Within r2SCAN+rVV10, Bi5 cluster on H-terminated Si(111) (one H per top Si atom) (unreacted with the surface) (remark: this method missed its lab check; the program warned about an electronic state) is found to have an energy of the heaped or upright form less the flat-lying form of -1.06 eV. a 3-atom Sb cluster on bare TiN(100) (unreacted with the surface) was studied in PBEsol (remark: the same calculation in r2SCAN+rVV10 missed its lab check), where its energy of the heaped or upright form less the flat-lying form equals 1.11 eV.